Within LAK on r2SCAN geometries, an O atom (bonded to 3 In; to 4 In without the defect; 2.88 Å from the defect) at an O vacancy holding one H (charge -1; as H on metal; the missing O was bonded to 4 In; nearest metals In at 1.7 Å, In at 2.4 Å, In at 2.4 Å, In at 2.8 Å and Zn at 3.4 Å) in a-InZnO (In:Zn = 5:1) (remark: such values missed their lab check; a learned potential made the glass; metals trap two of the electrons, and in HSE06 such forms are almost never as stable as charge +1; the sign means little, as η is near 1) is found to have a quadrupole coupling C_Q of ¹⁷O of -4.12 MHz.

Within PBEsol ΔSCF on r2SCAN+rVV10 geometries, a surface Ti atom (bonded to 2 F and 4 O, and to O of the adsorbate; 1.5 Å below the adsorbate-free surface's top heavy atom) beside intact adsorbed MeOH on fluorinated anatase TiO2 (101) with 5.2 terminal F per nm² plus 5.2 bridging F per nm² (at a coverage of 0.86/nm²) (remark: its lab check passed, but had no case like this; its calibration, in a metal, may not carry over; functionals disagree widely; less sure for a transition metal in a compound) is found to have a core-level Ti 2p3/2 binding energy (from the vacuum level of the adsorbate-free surface, calibrated to one measured line) of 465.27 eV.

Within PBEsol, Mn diffusion in bulk Ru (remark: the same calculation in r2SCAN missed its lab check) is found to have a migration barrier of the pair of substitutional Mn and a vacancy on Ru sites of 2.14 eV.

H2 adsorbed on Rh(111) precovered with 11.9 F per nm² (1.01 nm² cell) was studied in optB88-vdW//rev-vdW-DF2 (remark: the same calculation in rev-vdW-DF2 missed its lab check on clean surfaces), where its adsorption energy (negative if bound) equals -0.27 eV.

Interstitial W in α-quartz GeO2 in P3121 was studied in HSE06 (remark: a lower state may be missing; a charge may not be stable; this method missed its lab check on levels), where its emission peak if radiative (electron capture at charge +3) equals 1.57 eV.

Within PBEsol on HSE06 geometries, an iridium substitutional on aluminum in AlN (charge -2, spin 1, about C3v symmetry, nucleus: Ir with 4 N at 2.03 to 2.25 Å, part of the defect and with the most spin) is found to have a net spin on the atom (in its Voronoi cell) of 1.169 electrons.

the reaction Ir(cyclo[CCH2CH2CHCHCH2CH2CH])* → Ir* + cyclo[CCH2CH2CHCHCH2CH2CH]* on Ir(211) precovered with 3.7 O per nm² (slab cell with a surface area of 1.09 nm²) was studied in r2SCAN+rVV10//rev-vdW-DF2 (remark: the same calculation in rev-vdW-DF2 missed its lab check on clean surfaces' barriers; no saddle, and the path may rise further), where its energy of the proposed path's top above the adsorbed reactant equals 2.66 eV and its energy of the proposed path's top above the separately adsorbed products equals 1.75 eV.

Within PBEsol on rescaled r2SCAN geometries, a free-standing 0.64 nm thick (100) film of W2N in I41/amd (3 atomic layers) (remark: not checked against measurements) is found to have an excess energy over the bulk crystal (0 K) of 0.548 eV/atom and an excess energy per nominal surface area (0 K) of 2.36 J/m².

Within r2SCAN+rVV10, the reaction Si-C + CH3OH → Si-OCH3 + H-C of one molecule with one Si-C bond in H-containing amorphous SiBCN (8 at.% H, simulated as Si28B24N54C8H10) (one site chosen for a low TS energy: bond length 1.82 Å, Si under attack bound to 3 N and 1 C, departing C bound to 1 B and 2 Si at 106° and 133° from the bond) (remark: the glass is a bond-switching model; this glass's gap and easiest reactions may be those of defects; the attacked bond doesn't fully break) is found to have a computed gap of the cell at Γ (at the transition state) of 2.61 eV and a computed gap of the cell at Γ (in the product) of 2.65 eV.

A loss peak (mostly the symmetric C-H stretch of CH3 bonded to N) in the infrared difference spectrum (after less before, reacting groups only, field normal to the surface, 20 cm-1 line width) of the step N-Hf(NH2)(NMe2)2* + NH3 → N-Hf(NH2)2(NMe2)* + HNMe2 (earlier: Hf(NMe2)4 binds at N-H and loses NMe2 as HNMe2, then NH3 replaces the grafted group's NMe2 with NH2, releasing HNMe2) on β-Si3N4(0001) with 6.0 NH2/nm² and 6.0 NH/nm² (1.5 nm² per periodic cell) was studied in r2SCAN+rVV10 (remark: not checked against measurements; the product may have lower forms), where its infrared intensity lost (per cell, as that of one line of the same height) equals 77 km/mol.

The band of the symmetric C-H stretch of CH3 bonded to O (one mode per cell) at the reacting site after the step O-H* + SiMe3(OMe) → O-SiMe2(OMe)* + CH4 on amorphous SiO2 with 4.1 OH per nm² (1.5 nm² cell) was studied in r2SCAN+rVV10 (remark: not checked against measurements; one small patch, and a learned potential made the glass; the product may have lower forms), where its infrared intensity (per cell, field normal to the surface) equals 0.5 km/mol.

The etch reaction ZnCl2(s) + H2O(g) → ZnCl(OH)(g) + HCl(g) of bulk solid phase of ZnCl2 in Pna21 was studied in RPBE//r2SCAN+rVV10 (remark: only r2SCAN+rVV10 has a lab check's verdict), where its overall reaction energy per atom removed equals 1.36 eV.

Within HSE06, a chromium substitutional on gallium in GaP (charge -2, spin 5/2, about Td symmetry, nucleus: Cr with 4 P at 2.40 Å, part of the defect and with the most spin) (remark: transition-metal guests' couplings missed their lab check; the orbital term is left out, and may be large) is found to have an isotropic ⁵³Cr hyperfine coupling a of 15.0 MHz and an axial ⁵³Cr hyperfine coupling b (A∥ = a + 2b) of 0.00 MHz.

an O vacancy with added 2 H near the interface of Si4O5N2 on Si(001) (1.5 Å into the amorphous Si4O5N2 from interface 1) was studied in r2SCAN (remark: one site in one model; not checked against measurements), where its binding energy (positive if bound) relative to 2 separate atoms of interstitial H 4.3 Å into the amorphous Si4O5N2 (Fermi level at the VBM of Si) equals 2.09 eV, its binding energy (positive if bound) relative to 2 separate atoms of interstitial H 4.3 Å into the amorphous Si4O5N2 (Fermi level at mid-gap of Si) equals 2.67 eV and its binding energy (positive if bound) relative to 2 separate atoms of interstitial H 4.3 Å into the amorphous Si4O5N2 (Fermi level at the CBM of Si) equals 1.91 eV.

Within HSE06 on r2SCAN geometries, a Zn atom (bonded to 4 O; 3.10 Å from the defect) at two interstitial H from a split H2 (charge 0; as one H on metal and a hydroxyl; the metals nearest to either H are Zn at 1.6 Å, Zn at 1.7 Å, Zn at 2.5 Å, Zn at 2.5 Å and In at 2.7 Å) in a-InZnO (In:Zn = 1:3) (remark: such values missed their lab check; a learned potential made the glass; includes a lasting rearrangement of the glass) is found to have a quadrupole coupling C_Q of ⁶⁷Zn of 16.4 MHz.

Within r2SCAN+rVV10, Sr/W co-substituted HfO2 (monoclinic, P21/c) with cation fractions of 3.12% and 3.12%, respectively (zero external stress, random alloy modelled by one Hf30SrWO64 SQS) is found to have a mean Bader charge of Sr of 1.58 e, a mean Bader charge of Hf of 2.72 e, a mean Bader charge of W of 3.13 e and a mean Bader charge of O of -1.35 e.